Calculated properties

* rhombohedral AcHI2 in R3m, No. 160: HSE06 calculated least direct gap 4.37 eV, calculated band gap with spin-orbit coupling 4.21 eV, calculated least direct gap with spin-orbit coupling 4.21 eV